Computed values

Rb3Br2Cl [No. 139]; r²SCAN+rVV10; shear modulus: 8 GPa; Young's modulus: 20 GPa
SrMgAg2 [No. 62]; r²SCAN+rVV10; shear modulus: 15 GPa; Young's modulus: 40 GPa